Computed values

crystal	symmetry	theory	ΔEf [eV atom⁻¹]
TaGe2	P6222	r2SCAN meta-GGA	-0.20